[PBEsol] BaTiO₃ (perovskite), (001) film clamped to the lattice of SrMoO3, space group Cm, pseudocubic axes a ≤ b (remark: the same calculation in PBEsol on the r2SCAN+rVV10 structure missed its lab check): optical permittivity along a = 6.24, optical permittivity along b = 6.24, optical permittivity along c = 5.72
[transition-state theory on r2SCAN+rVV10] otherwise clean GaAs(001)-c(4×4)α, reaction C2H5* → H* + C2H4(g) (β-hydride elimination; the group's β H atom goes to a surface Ga atom that is two bonds from its site) at the two atoms of one dimer (Ga-C2H5 and bare As), dimer at the centre of its block, simulation cell of 1.28 nm² (remark: not checked against measurements; a lower path may exist; the products lie above the transition state): log10 of the rate constant of crossing the barrier in s⁻¹ (400 °C) = 1.4, log10 of the rate constant of crossing the barrier in s⁻¹ (550 °C) = 3.5, log10 of the rate constant of crossing the barrier in s⁻¹ (700 °C) = 5.0